DFT results

Within r²SCAN, an O atom (bonded to 3 In; 2.76 Å from the defect) at an O vacancy (charge +2; the missing O was bonded to 3 In and 1 Zn; nearest metals In at 2.5 Å, In at 2.5 Å, In at 2.6 Å, Zn at 2.7 Å and In at 3.3 Å) in amorphous 10:1:1 indium-gallium-zinc oxide (remark: such values missed their lab check; a learned potential made the glass) is found to have a ¹⁷O quadrupolar coupling constant C_Q of 5.29 MHz and an EFG asymmetry parameter η of 0.29.
Within LAK on r2SCAN geometries, an O atom (bonded to 1 In and 2 Ga; 3.45 Å from the defect) at interstitial H (charge +1; as a hydroxyl; nearest metals Zn at 2.5 Å, Zn at 2.5 Å, Zn at 2.5 Å, Ga at 3.2 Å and Ga at 3.2 Å) in amorphous 1:2:1 indium-gallium-zinc oxide (remark: such values missed their lab check; a learned potential made the glass) is found to have a ¹⁷O quadrupolar coupling constant C_Q of 6.05 MHz.
Within HSE06 on r2SCAN geometries, an O atom (bonded to 2 In and 2 Zn; to 3 In and 2 Zn without the defect; 3.36 Å from the defect) at an O vacancy (charge +2; the missing O was bonded to 3 In; nearest metals In at 2.1 Å, In at 2.6 Å, In at 3.4 Å, In at 3.5 Å and In at 3.5 Å) in amorphous ternary oxide containing indium and zinc in a mole ratio of 2 to 1 (remark: such values missed their lab check; a learned potential made the glass) is found to have a ¹⁷O quadrupolar coupling constant C_Q of -2.79 MHz.
Within HSE06 on r2SCAN geometries, an O atom (bonded to 1 In and 2 Ga; 3.11 Å from the defect) at an O vacancy holding one H (charge +1; as H on metal; the missing O was bonded to 1 In and 2 Ga; nearest metals Ga at 1.8 Å, In at 2.2 Å, Ga at 2.3 Å, Ga at 3.4 Å and Ga at 3.7 Å) in amorphous ternary oxide containing indium and gallium in a mole ratio of 1 to 5 (remark: such values missed their lab check; a learned potential made the glass) is found to have a ¹⁷O quadrupolar coupling constant C_Q of 4.89 MHz.
Within r²SCAN, an O atom (bonded to 1 Ga and 2 Zn; 3.43 Å from the defect) at an O vacancy (charge +2; the missing O was bonded to 2 Ga and 2 Zn; nearest metals Ga at 1.8 Å, Ga at 2.4 Å, Zn at 2.5 Å, Zn at 2.8 Å and Zn at 2.8 Å) in amorphous ternary oxide containing gallium and zinc in a mole ratio of 1 to 1 (remark: such values missed their lab check; a learned potential made the glass; includes a lasting rearrangement of the glass) is found to have a ¹⁷O quadrupolar coupling constant C_Q of -4.52 MHz and an EFG asymmetry parameter η of 0.70.
Within LAK on r2SCAN geometries, an O atom (bonded to 1 In, 1 Ga and 1 Zn; 3.30 Å from the defect) at an O vacancy holding one H (charge -1; as H on metal; the missing O was bonded to 1 In, 1 Ga and 2 Zn; nearest metals Zn at 2.1 Å, In at 2.3 Å, Zn at 2.3 Å, Ga at 2.5 Å and Ga at 3.4 Å) in amorphous 1:1:2 indium-gallium-zinc oxide (remark: such values missed their lab check; a learned potential made the glass; metals trap two of the electrons, and in HSE06 such forms are almost never as stable as charge +1; includes a lasting rearrangement of the glass) is found to have a ¹⁷O quadrupolar coupling constant C_Q of -2.96 MHz.
An O atom (bonded to 2 In and 1 Zn; 2.71 Å from the defect) at interstitial H (charge -1; as a hydroxyl; nearest metals Zn at 2.5 Å, In at 2.7 Å, Ga at 2.9 Å, In at 3.0 Å and In at 3.0 Å) in InGaZnO4 (amorphous, quench rate = 270 K/ps) was studied in LAK on r2SCAN geometries (remark: such values missed their lab check; a learned potential made the glass; it may ionize in a larger cell; metals trap two of the electrons, and in HSE06 such forms are almost never as stable as charge +1), where its ¹⁷O quadrupolar coupling constant C_Q equals 4.84 MHz.
Within r2SCAN with semicore states, an O atom (bonded to 2 In, 1 Ga and 1 Zn at 1.99 to 2.29 Å) in amorphous 2:1:2 indium-gallium-zinc oxide (quenched, defect-free, sample ID 1) (remark: such values missed their lab check; a learned potential made the glass) is found to have a ¹⁷O quadrupolar coupling constant C_Q of 1.66 MHz.
Within HSE06 on r2SCAN geometries, an O atom (bonded to 3 In; 3.17 Å from the defect) at an O vacancy (charge 0; the missing O was bonded to 3 In and 1 Ga; nearest metals Ga at 1.5 Å, In at 1.8 Å, In at 2.4 Å, In at 3.3 Å and Ga at 3.3 Å) in amorphous ternary oxide containing indium and gallium in a mole ratio of 3 to 1 (remark: such values missed their lab check; a learned potential made the glass) is found to have a ¹⁷O quadrupolar coupling constant C_Q of 5.75 MHz.
Within r²SCAN, an O atom (bonded to 2 Ga and 1 Zn; 3.38 Å from the defect) at an O vacancy (charge +2; the missing O was bonded to 1 In, 1 Ga and 1 Zn; nearest metals Zn at 2.4 Å, In at 2.5 Å, Ga at 2.8 Å, Zn at 3.1 Å and Zn at 3.3 Å) in amorphous 1:3:2 indium-gallium-zinc oxide (remark: such values missed their lab check; a learned potential made the glass) is found to have a ¹⁷O quadrupolar coupling constant C_Q of 3.99 MHz and an EFG asymmetry parameter η of 0.53.
An O atom (bonded to 4 In; 3.41 Å from the defect) at an O vacancy (charge 0; the missing O was bonded to 3 In and 1 Zn; nearest metals In at 1.5 Å, Zn at 1.8 Å, In at 2.3 Å, In at 2.9 Å and Zn at 3.3 Å) in amorphous In-Ga-Zn oxide (In:Ga:Zn = 5:1:6) was studied in LAK on r2SCAN geometries (remark: such values missed their lab check; a learned potential made the glass), where its ¹⁷O quadrupolar coupling constant C_Q equals -1.49 MHz.
Within LAK on r2SCAN geometries, an O atom (bonded to 1 In and 2 Ga; to 2 In and 2 Ga without the defect; 2.98 Å from the defect) at interstitial H (charge -1; as H on metal; nearest metals In at 1.9 Å, In at 2.3 Å, In at 2.7 Å, In at 3.2 Å and Ga at 3.4 Å) in amorphous ternary oxide containing indium and gallium in a mole ratio of 1 to 1 (remark: such values missed their lab check; a learned potential made the glass; usually not the lowest form at this charge) is found to have a ¹⁷O quadrupolar coupling constant C_Q of 3.78 MHz.
Within r2SCAN with semicore states, an O atom (bonded to 3 Ga at 1.81 to 1.88 Å) in glassy Ga2O3 (quenched, defect-free, sample ID 3) (remark: such values missed their lab check; a learned potential made the glass) is found to have a ¹⁷O quadrupolar coupling constant C_Q of 5.29 MHz.
Within LAK on r2SCAN geometries, an O atom (bonded to 1 In and 3 Zn; 3.30 Å from the defect) at an O vacancy holding one H (charge +1; as H on metal; the missing O was bonded to 4 Zn; nearest metals Zn at 2.1 Å, Zn at 2.3 Å, Zn at 2.4 Å, Zn at 2.6 Å and Zn at 3.3 Å) in amorphous In-Ga-Zn oxide (In:Ga:Zn = 1:1:4) (remark: such values missed their lab check; a learned potential made the glass; includes a lasting rearrangement of the glass; the sign means little, as η is near 1) is found to have a ¹⁷O quadrupolar coupling constant C_Q of -1.87 MHz.
An O atom (neighbours Ga at 1.91 Å (which has 4 O), In at 2.14 Å (5 O), In at 2.14 Å (5 O); 2.58 Å from the defect) at an O vacancy (charge +2; the missing O was bonded to 3 In; nearest metals In at 2.1 Å, In at 2.2 Å, In at 2.6 Å, In at 2.7 Å and Zn at 3.6 Å) in amorphous In-Ga-Zn oxide (In:Ga:Zn = 3:1:2) was studied in r²SCAN (remark: such values missed their lab check; a learned potential made the glass; the sign means little, as η is near 1), where its ¹⁷O quadrupolar coupling constant C_Q equals -4.63 MHz and its EFG asymmetry parameter η equals 0.96.
Within LAK on r2SCAN geometries, an O atom (bonded to 1 In and 2 Zn; to 2 In and 2 Zn without the defect; 3.71 Å from the defect) at interstitial H (charge +1; as a hydroxyl; nearest metals Zn at 2.3 Å, Zn at 2.6 Å, In at 2.6 Å, In at 2.6 Å and Ga at 2.8 Å) in amorphous 5:1:3 indium-gallium-zinc oxide (remark: such values missed their lab check; a learned potential made the glass) is found to have a ¹⁷O quadrupolar coupling constant C_Q of -3.60 MHz.
An O atom (bonded to 3 In and 1 Zn at 2.06 to 2.16 Å) in amorphous ternary oxide containing indium and zinc in a mole ratio of 5 to 1 (quenched, defect-free, sample ID 1) was studied in r2SCAN with semicore states (remark: such values missed their lab check; a learned potential made the glass), where its ¹⁷O quadrupolar coupling constant C_Q equals -1.96 MHz.
Within HSE06 on r2SCAN geometries, an O atom (bonded to 2 Ga and 1 Zn; 3.07 Å from the defect) (the lower in coupling of 2 such) at an O vacancy holding one H (charge +1; as H on metal; the missing O was bonded to 1 In and 2 Ga; nearest metals Ga at 1.8 Å, In at 2.2 Å, Ga at 2.9 Å, Ga at 3.4 Å and Ga at 3.6 Å) in amorphous 2:3:1 indium-gallium-zinc oxide (remark: such values missed their lab check; a learned potential made the glass; includes a lasting rearrangement of the glass; the sign means little, as η is near 1) is found to have a ¹⁷O quadrupolar coupling constant C_Q of 5.09 MHz.
Within HSE06 on r2SCAN geometries, an O atom (bonded to 1 In and 3 Zn; 2.77 Å from the defect) at an O vacancy (charge +2; the missing O was bonded to 1 In and 3 Zn; nearest metals Zn at 2.0 Å, Zn at 2.2 Å, Zn at 2.5 Å, In at 2.6 Å and Zn at 3.4 Å) in amorphous In-Zn oxide (In:Zn = 1:1) (remark: such values missed their lab check; a learned potential made the glass) is found to have a ¹⁷O quadrupolar coupling constant C_Q of -2.57 MHz.
An O atom (bonded to 3 In and 1 Zn at 2.10 to 2.25 Å) in amorphous In-Ga-Zn oxide (In:Ga:Zn = 4:1:1) (defect-free, quenched sample 4) was studied in LAK on r2SCAN geometries (remark: such values missed their lab check; a learned potential made the glass), where its ¹⁷O quadrupolar coupling constant C_Q equals 2.37 MHz.
Within HSE06 on r2SCAN geometries, an O atom (bonded to 2 In and 2 Ga at 1.92 to 2.18 Å) in amorphous In-Ga-Zn oxide (In:Ga:Zn = 4:2:3) (defect-free, quenched sample 1) (remark: such values missed their lab check; a learned potential made the glass) is found to have a ¹⁷O quadrupolar coupling constant C_Q of 3.00 MHz.
An O atom (bonded to 2 In and 1 Ga at 1.94 to 2.07 Å) in amorphous 3:2:1 indium-gallium-zinc oxide (quenched, defect-free, sample ID 2) was studied in r2SCAN with semicore states (remark: such values missed their lab check; a learned potential made the glass), where its ¹⁷O quadrupolar coupling constant C_Q equals 5.84 MHz.
An O atom (bonded to 1 In and 3 Zn; 2.83 Å from the defect) at an O vacancy (charge +2; the missing O was bonded to 4 Zn; nearest metals Zn at 1.7 Å, Zn at 2.1 Å, Zn at 2.9 Å, Zn at 2.9 Å and Zn at 3.0 Å) in amorphous ternary oxide containing indium and zinc in a mole ratio of 1 to 5 was studied in r²SCAN (remark: such values missed their lab check; a learned potential made the glass), where its ¹⁷O quadrupolar coupling constant C_Q equals 4.03 MHz and its EFG asymmetry parameter η equals 0.89.
Within LAK on r2SCAN geometries, an O atom (bonded to 1 Ga and 2 Zn; 3.72 Å from the defect) at interstitial H (charge +1; as a hydroxyl; nearest metals Zn at 2.3 Å, Zn at 2.4 Å, Ga at 2.5 Å, Zn at 2.5 Å and Zn at 2.6 Å) in amorphous Ga-Zn oxide (Ga:Zn = 1:2) (remark: such values missed their lab check; a learned potential made the glass) is found to have a ¹⁷O quadrupolar coupling constant C_Q of 4.28 MHz.